DFT results

| Compound | System | Functional | Remark | Result |
|---|---|---|---|---|
| α-cristobalite SiO$_2$(101) with 4.9 Q³ silanols/nm² | N atom (in a molecule with no bond to the surface; bonded to H, N and C; accepting an H bond from O) of intact adsorbed tBuNHNH2, surface concentration Γ = 0.61 nm⁻² | HSE06 ΔSCF on r2SCAN+rVV10 geometries | its lab check passed, but had no case like this | E$_B$(N 1s) (adsorbate-free surface E$_{vac}$ = 0, calibrated to one experimental line) 406.10 eV |
| hydroxylated monoclinic HfO$_2$(001) surface (7.6 bridging OH/nm²) | N atom (bonded to 2 H and N, and to Hf of the surface) of intact adsorbed N2H4, surface concentration Γ = 0.95 nm⁻² | r2SCAN ΔSCF on r2SCAN+rVV10 geometries | its lab check passed, but had no case like this | E$_B$(N 1s) (adsorbate-free surface E$_{vac}$ = 0, calibrated to one experimental line) 406.28 eV |
| Si$_{0.5}$Ge$_{0.5}$(100) with all dimers as OH–Si–Ge–H, alternating in orientation along the row | N atom (in C8H26N4Sn; bonded to 2 C and Sn) of reacted Sn(NMe2)4 (turned into C8H26N4Sn (with H2 from the slab, on Ge)), surface concentration Γ = 0.82 nm⁻² | HSE06 ΔSCF on r2SCAN+rVV10 geometries | its lab check passed, but had no case like this; one random arrangement of the alloy; other products may be lower | E$_B$(N 1s) (adsorbate-free surface E$_{vac}$ = 0, calibrated to one experimental line) 402.48 eV |
| uncovered (111) face of platinum | N atom (in C6H18N3Si; bonded to 2 C and Si, and to Pt of the surface; one of 2 alike) of reacted SiH(NMe2)3 (split into C6H18N3Si (on Pt) and H (on Pt)), surface concentration Γ = 0.94 nm⁻² | PBEsol ΔSCF on r2SCAN+rVV10 geometries | its lab check passed, but had no case like this; other products may be lower | N 1s core-level binding energy (CLBE, Fermi-level reference, aligned to one measured peak) 399.12 eV |
| Si(100)-(2×1), with one NH2 and one H on each dimer, and every NH2 on the same side of the row | surface N atom (bonded to 2 H and Si, and to In of the adsorbate; 0.1 Å below the adsorbate-free surface's top heavy atom) beside the adsorbed product of the step N-H* + InMe3 → N-InMe2* + CH4, coverage 0.85 per nm² | HSE06 ΔSCF on r2SCAN+rVV10 geometries | its lab check passed, but had no case like this; the product may have lower forms | E$_B$(N 1s) (adsorbate-free surface E$_{vac}$ = 0, calibrated to one experimental line) 403.35 eV |
| hydroxylated monoclinic ZrO2(-111), with 4.5 bridging OH per nm² | N atom (in C6H18N3Ti; bonded to 2 C and Ti, and to Zr of the surface; one of 2 alike) of the adsorbed product of the step O-H* + Ti(NMe2)4 → O-Ti(NMe2)3* + HNMe2, coverage 0.75 per nm² | PBEsol ΔSCF on r2SCAN+rVV10 geometries | its lab check passed, but had no case like this; the product may have lower forms | E$_B$(N 1s) (adsorbate-free surface E$_{vac}$ = 0, calibrated to one experimental line) 402.73 eV |
| pristine (010) facet of Pnma NiSi (smallest lattice constant b) | N atom (bonded to C and W) of intact adsorbed W(NtBu)2(NMe2)2, surface concentration Γ = 0.44 nm⁻² | PBEsol ΔSCF on r2SCAN+rVV10 geometries | its lab check passed, but had no case like this; the thin slab distorts; the surface is metastable, as it has a lower form; partly dissociated, with a bond stretched by over 18% | N 1s core-level binding energy (CLBE, Fermi-level reference, aligned to one measured peak) 397.57 eV |
| distorted, bare (100) slab of cubic TaN | surface N atom (bonded to 4 Ta, and to Sn of the adsorbate; 0.3 Å above the adsorbate-free surface's top heavy atom) beside intact adsorbed Sn(NMe2)4, surface concentration Γ = 0.65 nm⁻² | r2SCAN ΔSCF on r2SCAN+rVV10 geometries | its lab check passed, but had no case like this; the thin slab distorts; the surface is metastable, as it has a lower form; the slab is probably too thin, so it may be 0.4 eV off; at best metastable, as a reacted form is lower | N 1s core-level binding energy (CLBE, Fermi-level reference, aligned to one measured peak) 397.91 eV; N 1s binding energy shift relative to the substrate peak -0.52 eV; initial-state contribution to the N 1s core-level shift relative to the substrate peak -0.53 eV; N 1s core-level shift from the substrate line (final-state part only) 0.01 eV |
| Ir(111) with one fcc-bound O atom per four top-layer Ir atoms (2×2 periodicity) | N atom (in C3H9AlN; bonded to 3 C and Al) of reacted AlH3(NMe3) (split into C3H11AlN (on Ir and O) and H (on Ir)), surface concentration Γ = 0.98 nm⁻² | r2SCAN ΔSCF on r2SCAN+rVV10 geometries | its lab check passed, but had no case like this; other products may be lower; the hole is probably overscreened in this small cell | N 1s core-level binding energy (CLBE, Fermi-level reference, aligned to one measured peak) 401.59 eV |
| β-Si$_3$N$_4$(0001) slab terminated by 6.0 NH$_2$ and 6.0 NH per square nanometer of surface | surface N atom (bonded to H and Si, and to Si of the adsorbate; donating an H bond to N; level with the adsorbate-free surface's top heavy atom) beside the adsorbed product of the step N-Si(SiCl3)Cl2* + H → N-Si(SiCl3)Cl* + HCl (earlier: Si2Cl6 binds at N-H and loses Cl as HCl; SiCl3 = trichlorosilyl), surface concentration Γ = 0.67 nm⁻² | HSE06 ΔSCF on r2SCAN+rVV10 geometries | its lab check passed, but had no case like this; the product may have lower forms | E$_B$(N 1s) (adsorbate-free surface E$_{vac}$ = 0, calibrated to one experimental line) 401.63 eV; N 1s binding energy shift relative to the substrate peak 1.19 eV |
| OH-terminated amorphous Al$_2$O$_3$ (7.2 OH nm⁻²) | N atom (bonded to C and Ta; accepting an H bond from O) of intact adsorbed Ta(NtBu)(NEt2)3, surface concentration Γ = 0.45 nm⁻² | r2SCAN ΔSCF on r2SCAN+rVV10 geometries | its lab check passed, but had no case like this; one small patch, and a learned potential made the glass; the surface is metastable, as it has a lower form; at best metastable, as a reacted form is lower | E$_B$(N 1s) (adsorbate-free surface E$_{vac}$ = 0, calibrated to one experimental line) 401.07 eV |
| uncovered (110) face of tungsten | N atom (bonded to 2 C and Si) of intact adsorbed SiH3(NiPr2), surface concentration Γ = 0.88 nm⁻² | r2SCAN ΔSCF on r2SCAN+rVV10 geometries | its lab check passed, but had no case like this; partly dissociated, with a bond stretched by over 18%; at best metastable, as a reacted form is lower | N 1s core-level binding energy (CLBE, Fermi-level reference, aligned to one measured peak) 397.99 eV |
| NH/TiN(111) (1 ML, bulk-continuation N sites) | surface N atom (bonded to 3 Ti, and to W of the adsorbate; 0.3 Å above the adsorbate-free surface's top heavy atom) beside the adsorbed product of the step N-H* + WF6 → N-WF5* + HF, surface concentration Γ = 1.08 nm⁻² | r2SCAN ΔSCF on r2SCAN+rVV10 geometries | its lab check passed, but had no case like this; an idealized termination; the product may have lower forms | N 1s core-level binding energy (CLBE, Fermi-level reference, aligned to one measured peak) 396.74 eV; N 1s binding energy shift relative to the substrate peak -0.48 eV; initial-state contribution to the N 1s core-level shift relative to the substrate peak -0.53 eV; N 1s core-level shift from the substrate line (final-state part only) 0.05 eV |
| a-HfO$_2$-coated a-In$_3$GaZn$_2$O$_8$ | added N atom (bonded to 1 H at 1.02 Å, 1 Zn at 1.96 Å and 2 Hf at 2.12 to 2.19 Å; at the interface) at an O vacancy with added NH (charge 0; 0.1 Å into the amorphous In3GaZn2O8 from the interface) in a stack | r2SCAN ΔSCF on HSE06 geometries | atoms' shifts narrowly missed their lab check; one small model of the interface; a lower structure may be missing | core-level N 1s binding energy (on a scale that puts the mean O 1s line of the amorphous HfO2 at 531 eV, calibrated to one measured line of each element) 397.35 eV |
| hydroxylated hexagonal La$_2$O$_3$(0001) with a surface OH concentration of 10.0 × 10¹⁴ cm⁻² | N atom (in C8H24N4Ta; bonded to 2 C and Ta; accepting an H bond from O; one of 4 alike) of the adsorbed product of the step O-H* + Ta(NMe2)5 → O-Ta(NMe2)4* + HNMe2, surface concentration Γ = 0.83 nm⁻² | HSE06 ΔSCF on r2SCAN+rVV10 geometries | its lab check passed, but had no case like this; one of several forms of this termination; the surface is metastable, as it has a lower form; the product may have lower forms; a little less sure, as it converged slowly | E$_B$(N 1s) (adsorbate-free surface E$_{vac}$ = 0, calibrated to one experimental line) 401.30 eV |
| hydroxylated bixbyite In2O3(111), with 3.4 bridging OH per nm² | N atom (in C4H12NSi; bonded to 2 C and Si, and to In of the surface) of the adsorbed product of the step O-H* + SiH2(NEt2)2 → O-SiH2(NEt2)* + HNEt2, coverage 0.56 per nm² | HSE06 ΔSCF on r2SCAN+rVV10 geometries | its lab check passed, but had no case like this; the product may have lower forms | E$_B$(N 1s) (adsorbate-free surface E$_{vac}$ = 0, calibrated to one experimental line) 403.14 eV |